Calculated properties

According to r2SCAN shifted to the HSE06 gap, FrAl(SO4)2 [P-3] has a static refractive index n(0) of 1.58, an ε_∞ of 2.50, an optical constant n at 589 nm of 1.59, an optical anisotropy Δn in the long-wavelength limit of 0.005, a birefringence value (Δn) at λ = 589 nm of 0.005 and an Abbe number (ν_d) of 86.